First-principles data

Calculations on the gas-phase dissociative ionization e⁻ + W(OMe)2 → W(OMe)⁺ + OCH3 + 2 e⁻ with PBE0-D3(BJ)//ωB97X-D3(BJ) (remark: not checked against measurements; a ground state's spin is unsure) yield a thermochemical threshold E<sub>th</sub>(0 K) of 11.86 eV.